Computed values

Zr5Sb3 (space group P63/mcm) / r²SCAN / nearest-neighbour bond length d(Zr–Sb) 2.89 Å / Zr–Zr nearest-neighbor distance 2.89 Å